Computed values

trigonal CaInVF6 in No. 149, +2% axial strain along [0001] at fixed cross-section | PET-OMat-S (machine-learned potential) | energy relative to the unstrained cell: 0.531 meV/atom | uniaxial stress, positive in tension: 0.452 GPa